DFT results

PBEsol ΔSCF on r²SCAN+rVV10 geometries gives a surface Hf atom (bonded to 5 O, and to As of the adsorbate; 0.9 Å below the adsorbate-free surface's top heavy atom) beside intact adsorbed AsH3 on clean (001)-oriented monoclinic HfO<sub>2</sub> surface (at a coverage of 0.95/nm²) (remark: its lab check passed, but had no case like this; the surface is metastable, as it has a lower form; its calibration, in a metal, may not carry over; less sure for a transition metal in a compound) a Hf 4f7/2 core ionization energy (relative to the vacuum level of the surface with no adsorbate, calibrated using one experimental peak) of 21.73 eV.